Simulation summary

compound & space group & case & theory & remark & result \\
\hline
InPtTi$_{6}$ & Pm-3 & - & DFT-PBEsol & - & Poisson's ratio (Voigt–Reuss–Hill average) 0.312; longitudinal wave speed c$_{L}$ in a polycrystal 5.431 km/s; transverse sound velocity v$_{t}$ of the polycrystalline aggregate 2.841 km/s; Debye temperature Θ$_{D}$ from the average sound velocity 373.1 K \\
Cr4MoN3 & P63/mmc & - & mBEEF & - & magnetic moment 0.00 μB/atom \\
Ag$_{5}$Pt$_{3}$ & Cmmm & under +2.25% shear between [100] and [010] & DFT-HSE06 & - & electronic DOS in a window of about ±0.2 eV centered on the Fermi energy 0.343 states/eV per atom; total energy per atom referenced to zero strain 1.619 meV per atom; tangential stress 1.376 GPa \\
MoTiV$_{4}$ & F-43m & - & AM05 & doubtful: the average over energy may be far from the value at the Fermi level itself, and can even change the other way & electronic DOS in a window of about ±0.2 eV centered on the Fermi energy 1.614 states/eV per atom \\
Br$_{6}$CdCs$_{2}$Pd & I4/mmm & - & LAK & - & hole effective mass (harmonic mean over directions) 2.205 m₀; median of the energy distribution of optical transitions 3.975 eV \\
MoNb$_{2}$O$_{6}$Ti & R3 & cell parameters taken from TiV$_{2}$MoO$_{6}$ & DFT-HSE06 & - & calculated energy gap 0.00 eV \\
C$_{2}$F$_{6}$Fe$_{6}$Si & P-31m & cell parameters taken from Ti$_{6}$SiC$_{2}$F$_{6}$ & DFT-HSE06 & - & calculated energy gap 0.00 eV \\
CNiO$_{5}$ & P1 & parallel spin configuration & DFT-HSE06 & - & largest local magnetic moment (spin contribution) 1.616 μ_B \\